Simulation summary

* ReNiP (F4̄3m): PBE average DOS within approximately ±0.2 eV of the Fermi level 1.039 states/eV per atom, average electron speed at the Fermi level 2.146 10⁵ m/s